Computed values

LaS2Sc (No. 123), on the lattice of LaYS2 by HISS → density of states within about 0.2 eV of the Fermi level 0.551 states/eV per atom, mean Fermi velocity 6.679 10⁵ m/s
HfN4Ti2Zr (No. 25) by GGA-PBEsol → density of states within about 0.2 eV of the Fermi level 0.277 states/eV per atom, shear modulus (Hill average) 155.0 GPa, Young's modulus (Hill average) 391.7 GPa, Poisson's ratio (Hill average) 0.263, longitudinal speed of sound in a polycrystal 7.600 km/s, transverse speed of sound in a polycrystal 4.308 km/s
Ta5Al (Cmmm) by r2SCAN+SOC → density of states within about 0.2 eV of the Fermi level 0.972 states/eV per atom
Li3O4Rh (No. 65) by OFR2 (remark: not the ground state) → density of states within about 0.2 eV of the Fermi level 0.085 states/eV per atom, spin polarisation near the Fermi level -37.52 %, largest spin moment on one atom 0.975 μB
CaCo2GeP (No. 107) by r2SCAN+rVV10 → density of states within about 0.2 eV of the Fermi level 0.568 states/eV per atom
C3NbTa2W (No. 160) by optB88-vdW → density of states within about 0.2 eV of the Fermi level 0.359 states/eV per atom
RuTa2Zr2 (No. 139) by r²SCAN (remark: doubtful: it relaxed to a cell whose proportions differ from the given one's by over 8%) → density of states within about 0.2 eV of the Fermi level 0.852 states/eV per atom, shear modulus (Hill average) 60.34 GPa, Young's modulus (Hill average) 157.9 GPa, elastic constant C11 259.0 GPa, elastic constant C12 71.09 GPa, elastic constant C13 91.64 GPa
Cr2Ti (No. 227) by optB86b-vdW → density of states within about 0.2 eV of the Fermi level 0.563 states/eV per atom